First-principles data

According to r2SCAN, the Cu_Ta substitutional defect at the (101̄2) twin boundary in WC-type TaN (substituting on the most open Ta site, one solute atom per 0.69 nm²) (remark: not checked against measurements) has a segregation energy from a substitutional site in bulk TaN (negative if bound) of -1.90 eV.